CaNi2Ga2 (space group P4/nmm), (100) surface, 8.2 Å film by WC -> surface energy γ 1.41 J m⁻²
orthorhombic ScGaAl<sub>2</sub>N<sub>4</sub> (space group Cmmm), Ge-for-Ga substitution (GeGa), 1 in 4 by DFT (r2SCAN) -> substitution energy 2.49 eV
hexagonal Nb<sub>4</sub>ZnSnC<sub>2</sub> (space group P-6m2), neutral C vacancy (VC), 32-atom cell by optPBE-vdW -> electronic DOS in a window of about ±0.4 eV centered on the Fermi energy 0.591 states/eV per atom
orthorhombic NbBr<sub>2</sub>I<sub>2</sub> (space group Immm), Cl-for-Br substitution (ClBr), 1 in 12 by r2SCAN+D3(BJ) -> unit-cell edge length a 7.616 angstrom, unit-cell edge length b 8.551 angstrom, c-axis lattice parameter 10.04 angstrom, avg. dopant–NN distance 2.326 angstrom, ΔV/V (per-atom volumes) -0.503 %